Computed values

- CuCr2S2Te2 (Cm): MACE-MPA-0 (machine-learned potential) lowest ω_opt(Γ) (< 0 if imaginary) 66.88 cm-1
- Fe2N3 (P-3m1): DFT-r2SCAN calculated electronic band gap 0.0 eV